Simulation summary

compound, case, functional, remark, result
reaction IrO(EtCp)* → Ir(EtCp)* + O* on Ir(100), -, optB88-vdW//rev-vdW-DF2, "this method puts whole depositions too far uphill; an adsorbate's ring lies on the surface, and has nearly left its metal", reaction energy (each species adsorbed separately) -0.49 eV
*CCCHCHO → *CHCHCC + *O over Rh(100), -, optB88-vdW//rev-vdW-DF2, not checked against measurements, reaction energy (each species adsorbed separately) -0.12 eV
the reaction CH3CH2I* → CH2CH2I* + H* on Ru(0001) precovered with 9.8 O per nm², 1.02 nm² cell, r²SCAN+rVV10//rev-vdW-DF2, not checked against measurements, reaction energy (each species adsorbed separately) 0.62 eV
"H/Ge(001)-(2×1), H-covered everywhere but the reaction site", "reaction Ga(CH3)2* + H* → GaCH3* + CH4(g) (elimination from an adsorbed fragment; the group's CH3 leaves with the other site's H) at the two atoms of one dimer (Ge-Ga(CH3)2 and Ge-H), periodic surface cell, 2.56 nm²", HSE06-D3(BJ)//r²SCAN+rVV10, not checked against measurements, "reaction energy (to the separated products) 0.69 eV; reaction energy (to the adsorbed products, before desorption) 0.51 eV; desorption energy of the gaseous product 0.19 eV"